Calculated properties

second intermediate in the aqueous cleavage of the Ge-O bond of Ge(GeH3)2(OH)-OGeH3 (a cluster model of germanium's native oxide) by H2O2 (keeping its O-O bond), 3 further explicit waters, etchant at 1 mol/L, associative path; at this point: adduct by B3LYP-D4/C-PCM → Ge-O distance (bond to the leaving group) 1.951 Å
the first transition state in the aqueous cleavage of the Ge-O bond of Ge(OH)3-OSiH3 (a cluster model of SiGe's oxide) by HF, no further explicit waters, etchant at 1 mol/L, associative path; at this point: Ge-F forms and H transfer by B3LYP-D4/C-PCM → Ge-O distance (bond to the leaving group) 1.758 Å, magnitude of the imaginary frequency 331 cm-1, Ge-F distance (forming bond) 2.354 Å, angle between the forming bond and the bond to the leaving group 165 degrees
fourth transition state for breaking the Ge-O bond of Ge(OH)-OGeOH by HCl in water, with Ge(OH)-OGeOH as a cluster model of GeO, 3 further explicit waters, etchant at 1 mol/L, its parts already together, associative path; at this point: Ge-Cl forms and Ge-O breaks by B3LYP-D4/C-PCM → Ge-O distance (bond to the leaving group) 2.231 Å, magnitude of the imaginary frequency 52 cm-1, Ge-Cl distance (forming bond) 2.733 Å, angle between the forming bond and the bond to the leaving group 158 degrees
the product complex of the gas-phase ligand exchange Al(CH3CH(CH3)O)(CH3)2 + GeH4 → AlH(CH3)2 + GeH3OCH(CH3)2, singlet by ωB97X-D3(BJ) → Ge-O distance (bond that the reaction forms) 1.84 Å, Ge-O Mayer bond order (bond that the reaction forms) 0.75
the second intermediate in the aqueous cleavage of the Ge-O bond of Ge(OH)3-OGe(OH)3 (a cluster model of GeO2) by HF2⁻, 1 further explicit water, etchant at 1 mol/L, associative path; at this point: adduct by B3LYP-D4/C-PCM → Ge-O distance (bond to the leaving group) 2.047 Å, Ge-F distance (new bond) 1.827 Å, angle between the new bond and the bond to the leaving group 179 degrees
first transition state in cleaving the Ge-O bond of a Ge(OGeH₃)(OH)₂-OGeH₃ cluster (model of GeO₂) with H₂O₂ in water, keeping the O-O bond of H₂O₂, 3 further explicit waters, etchant at 1 mol/L, associative path; at this point: Ge-O forms and H transfer by B3LYP-D4/C-PCM → Ge-O distance (bond to the leaving group) 1.798 Å, magnitude of the imaginary frequency 376 cm-1, Ge-O distance (forming bond) 2.040 Å, angle between the forming bond and the bond to the leaving group 88 degrees
the first intermediate in the aqueous cleavage of the Ge-O bond of Ge(OH)-OGeOH (a cluster model of GeO) by HCl, 3 further explicit waters, etchant at 1 mol/L, its parts already together, associative path; at this point: adduct by B3LYP-D4/C-PCM → Ge-O distance (bond to the leaving group) 1.837 Å
intermediate (INT) along the aqueous-phase pathway for Ge–O bond breaking by the HF₂⁻ anion in the Ge(OH)₃-OGe(OH)₃ cluster model of GeO₂, no further explicit waters, etchant at 1 mol/L, associative path; at this point: adduct by B3LYP-D4/C-PCM → Ge-O distance (bond to the leaving group) 1.861 Å, Ge-F distance (new bond) 1.868 Å, angle between the new bond and the bond to the leaving group 178 degrees
third transition state in the aqueous cleavage of the Ge-O bond of Ge(OH)3-OSiH3 (a cluster model of SiGe's oxide) by water, 4 further explicit waters, in pure water, associative path; at this point: H transfer by B3LYP-D4/C-PCM → Ge-O distance (bond to the leaving group) 2.019 Å, magnitude of the imaginary frequency 523 cm-1
first transition state in the aqueous cleavage of the Ge-O bond of Ge(OH)3-OSiH3 (a cluster model of SiGe's oxide) by H3PO4, no further explicit waters, etchant at 1 mol/L, associative path; at this point: Ge-O forms and H transfer by B3LYP-D4/C-PCM → Ge-O distance (bond to the leaving group) 1.903 Å, magnitude of the imaginary frequency 436 cm-1, Ge-O distance (forming bond) 1.997 Å, angle between the forming bond and the bond to the leaving group 85 degrees
second intermediate on the aqueous F⁻ pathway for breaking the Ge-O bond of the Ge(SiH₃)₃-OH cluster representing SiGe, 3 further explicit waters, etchant at 1 mol/L, associative path; at this point: adduct by B3LYP-D4/C-PCM → Ge-O distance (bond to the leaving group) 2.462 Å, Ge-F distance (new bond) 1.908 Å, angle between the new bond and the bond to the leaving group 178 degrees
second transition state in the aqueous cleavage of the Ge-O bond of Ge(GeH3)3-OH (a cluster model of germanium) by OH⁻, 3 further explicit waters, etchant at 1 mol/L, associative path; at this point: Ge-O breaks and H transfer by B3LYP-D4/C-PCM → Ge-O distance (bond to the leaving group) 2.784 Å, magnitude of the imaginary frequency 860 cm-1